Be on B's site next to interstitial H in h-BN (P63/mmc) (at the measured lattice, charge 0) was studied in r2SCAN meta-GGA (remark: such values missed their lab check, which had only other elements), where its initial-state B 1s binding-energy shift from the perfect crystal (mean over 2 atoms 2.2 Å from the defect's centre) equals 0.52 eV, its initial-state B 1s binding-energy shift from the perfect crystal (mean over 2 atoms 2.6 Å from the defect's centre) equals -0.39 eV, its initial-state B 1s binding-energy shift from the perfect crystal (mean over 2 atoms 3.1 Å from the defect's centre, the lower in value of 2 sorts there) equals -0.53 eV and its initial-state B 1s binding-energy shift from the perfect crystal (one atom 3.1 Å from the defect's centre, the higher in value of 2 sorts there) equals 0.20 eV.